First-principles data

We ran PBEsol on the (102) surface plane of FeB-type thorium monosilicide and found that its electron work function is 3.58 eV. We ran r2SCAN on the (114) surface plane of SnAu$_2$Pd$_5$ (space group I4/mmm) and found that its electron work function is 5.01 eV. When the (01-12) surface plane of PdNi (space group R-3m) is calculated with r2SCAN, the electron work function is 4.85 eV. When the (201) surface plane of Ni$_4$ScSi (space group Cmmm) (spin-paired calculation) is calculated with r2SCAN, the electron work function is 4.55 eV. When the (010) surface of Zr2ZnIn3 (space group Cmmm) is calculated with r2SCAN, the electron work function is 4.00 eV. When the (041) surface of CaIrSn2 (space group Cmcm) is calculated with r2SCAN, the electron work function is 3.69 eV. We ran r2SCAN on the (310) surface plane of InTi$_3$N (space group Pm-3m) and found that its electron work function is 3.73 eV. We ran r2SCAN on the (110) surface plane of Heusler Ni$_2$LiGe (spin-paired calculation) and found that its electron work function is 4.05 eV. We ran r2SCAN on the (110) surface plane of L21-AlTiNi$_2$ (spin-paired calculation) and found that its electron work function is 4.32 eV. When the (10-10) surface of Pt3Te2 (space group R32) is calculated with r²SCAN+rVV10, the electron work function is 4.88 eV. We ran r2SCAN on the (011) surface plane of Ru$_4$Ta$_3$Mg (space group Pmmm) and found that its electron work function is 3.74 eV. When the (012) surface plane of ordered TiGe$_{0.75}$Si$_{0.25}$ (space group P2$_1$/m) is calculated with r2SCAN, the electron work function is 4.06 eV. We ran r2SCAN on the (113) surface of Fe4Ni (space group Fmmm) and found that its electron work function is 4.45 eV. We ran r2SCAN on the (310) surface plane of antiperovskite NiFe$_3$N and found that its electron work function is 4.16 eV. When the (010) surface plane of V$_2$Nb$_4$Si$_5$ (space group Ibam) is calculated with r2SCAN, the electron work function is 4.29 eV. We ran r2SCAN on the (101) surface plane of titanium diphosphide (space group Pnma) and found that its electron work function is 4.43 eV. We ran r2SCAN on the (121) surface of ThNi5P2 (space group Immm) (no spin) and found that its electron work function is 4.12 eV. We ran r2SCAN on the (102) surface plane of Cd$_3$AuSc$_4$ (space group P4/mmm) and found that its electron work function is 3.57 eV. When the (0001) surface plane of Ni$_7$Ca$_2$ (space group R-3m) is calculated with r2SCAN, the electron work function is 2.74 eV. When the (10-10) surface plane of Ti$_2$GeN (space group P6$_3$/mmc) is calculated with r2SCAN, the electron work function is 3.57 eV. When the (0001) surface plane of ZnFe$_6$ (space group R-3m) is calculated with r2SCAN, the electron work function is 4.30 eV. When the (101) surface of MnSiB (space group P21/m) is calculated with r2SCAN, the electron work function is 4.84 eV. When the (120) surface of Ni2GeP (space group Pbcm) (no spin) is calculated with r2SCAN, the electron work function is 5.02 eV. When the (116) surface plane of Zn$_2$La$_4$O (space group I4/mmm) is calculated with r2SCAN, the electron work function is 2.45 eV. We ran r2SCAN on the (221) surface plane of CoFe$_3$ (space group P4/mmm) and found that its electron work function is 4.23 eV. When the (112) surface plane of Al$_5$NbTi$_2$ (space group I4/mmm) is calculated with r2SCAN, the electron work function is 3.95 eV. When the (130) surface of Cr3GeC (space group Cmcm) is calculated with r2SCAN, the electron work function is 4.62 eV. When the (11-20) surface plane of Cu$_2$Nb (space group P6/mmm) is calculated with r2SCAN, the electron work function is 4.84 eV. When the (211) surface plane of AlFe$_8$ (space group I4/mmm) is calculated with r2SCAN, the electron work function is 4.16 eV. When the (102) surface plane of Cu$_3$SbTe$_4$ (space group I-42m) is calculated with r2SCAN, the electron work function is 5.06 eV. We ran r2SCAN on the (121) surface plane of Mn$_4$Sc$_3$Ge$_4$ (space group Immm) and found that its electron work function is 4.11 eV. We ran r2SCAN on the (112) surface plane of AlCo$_2$Gd$_2$ (space group Immm) and found that its electron work function is 3.57 eV.